First-principles data

r²SCAN predicts that intermetallic Ba4Ag3In (space group Pmm2) has a net moment of 0.00 μB/atom.
r2SCAN+U+rVV10 predicts that lithium nickel oxide (LiNiO2) (space group C2/m) has a net moment of 0.00 μB/atom.
r2SCAN+rVV10 gives CuGeAs2 (space group I-42d) a net moment of 0.00 μB/atom.
r2SCAN+rVV10 predicts that Rb4SiS4 (space group P42/nmc) has a net moment of 0.00 μB/atom.
r2SCANh predicts that La11In8Ga12VO48 (space group C2) (remark: the magnetic order is undecided) has a net moment of 0.03 μB/atom.
r²SCAN predicts that calcium iron oxide (Ca4Fe2O7) (space group Cmce) has a net moment of 0.00 μB/atom.
r2SCAN+rVV10 predicts that SiAsS (space group P-1) has a net moment of 0.00 μB/atom.
r2SCAN+rVV10 gives nickel vanadium selenide (NiV2Se4) (space group P-3m1) a net moment of 0.00 μB/atom.
r²SCAN predicts that TbWO4Br (space group P-1) (remark: 4f moments left out) has a net moment of 0.00 μB/atom.
r2SCAN+rVV10 predicts that aluminum tin oxide (Al2SnO5) (space group C2/c) has a net moment of 0.00 μB/atom.
r²SCAN gives intermetallic Li5PtZn2 (space group Pbam) a net moment of 0.00 μB/atom.
r²SCAN gives TmAsS (space group Pnma) (remark: 4f moments left out) a net moment of 0.00 μB/atom.